{"compound": "Fe4Co5Pt", "space_group": "Cmmm", "system": "-1% uniaxial strain along [001]", "method": "PBEsol", "magnetic moment [μB per atom]": 1.9}
{"compound": "manganese", "space_group": "Im-3m", "method": "PBE", "remark": "not the ground state", "magnetic moment [μB per atom]": 0.8}
{"compound": "LiTlCrF6", "space_group": "P-3", "method": "PBE+U", "magnetic moment [μB per atom]": 0.0}
{"compound": "MnNi3", "space_group": "P4/mmm", "system": "-0.8% uniaxial strain along [001]", "method": "PBE", "magnetic moment [μB per atom]": 0.0, "measured": "unstrained MnNi3 (Cu3Au type (L1_2), Pm-3m): saturation moment per atom = 1.02 μB"}